Calculated properties

[r2SCAN meta-GGA] W_Sc substitutional defect at the coincidence-site interface of Al3Sc(111) and TiN(111), the latter N-terminated, solute occupying the most open Sc site, one per 0.87 nm², surface cells matched 1:4, rotated by 0°, TiN strained -3.4% and -3.4% (remark: not checked against measurements; an idealized interface, with no sites tried inside the TiN): segregation energy relative to a substitutional site in bulk Al3Sc (negative = favorable segregation) = -0.37 eV
[r2SCAN meta-GGA] Ru-for-Sc substitution at the coincidence-type interphase boundary between (111)-oriented Al3Sc and (0001)-oriented Ti, area per solute 0.87 nm², surface cell ratio 1:4, relative rotation 0°, residual Ti strain -1.6% / -1.6% (remark: not checked against measurements; an idealized interface, with no sites tried inside the Ti): segregation energy at the most stable site, relative to a substitutional site in bulk Al3Sc (negative = favorable segregation) = -1.51 eV
[r2SCAN meta-GGA] Ru substituting for Sc at the coincidence interface of Al3Sc(111) with N-terminated WC-type TaN(0001), one solute atom per 0.87 nm², with TaN strained -1.6% and -1.6% to fit a 1:4 surface-cell match at 0° rotation (remark: not checked against measurements; an idealized interface, with no sites tried inside the TaN): segregation energy at the most stable site, relative to a substitutional site in bulk Al3Sc (negative = favorable segregation) = -0.46 eV
[DFT (PBEsol)] Ta substituting for Al at the Σ5 (310)[001] symmetric tilt grain boundary in L12 Al3Sc, one solute atom per 1.06 nm² (remark: not checked against measurements): segregation energy at the most stable site, relative to a substitutional site in bulk Al3Sc (negative = favorable segregation) = -1.43 eV
[r2SCAN+rVV10] Ti substituting for Al at the coincidence interface of Al3Sc(111) with two sheets of graphene, substituting on the most compressed Al site, one solute atom per 0.87 nm², matched at 3:16 surface cells, rotated by 30°, graphene strained by 1.8% and 1.8% (remark: not checked against measurements; an idealized interface, with no sites tried inside the graphene): segregation energy relative to a substitutional site in bulk Al3Sc (negative = favorable segregation) = 0.02 eV
[RPBE] Mn substituting for Sc at the coincidence interface of Al3Sc(111) with Ru(0001), one solute atom per 0.87 nm², matched at 3:13 surface cells, rotated by 16.1°, Ru strained by 2.7% and 2.7% (remark: not checked against measurements; an idealized interface, with no sites tried inside the Ru): segregation energy at the most stable site, relative to a substitutional site in bulk Al3Sc (negative = favorable segregation) = -0.66 eV
[r2SCAN meta-GGA] substitutional Cu_Sc at the coincidence boundary between Al3Sc (111) and Si-terminated 3C-SiC (111), on the most strongly compressed Sc site, 1.16 nm²/solute, 4:13 matched surface cells, rotated 13.9°, SiC strained by 4.1%/4.1% (remark: not checked against measurements; an idealized interface, with no sites tried inside the SiC): segregation energy relative to a substitutional site in bulk Al3Sc (negative = favorable segregation) = -1.53 eV